Simulation summary

BaCaO₆TiZr (space group F4̄3m) was studied in GGA-PBE, where its CBM effective mass equals 0.63 mₑ.
HfGe2TiO8 (space group Pmm2) (+3% uniaxial strain along [010]) was studied in optB88-vdW, where its CBM effective mass equals 0.38 mₑ.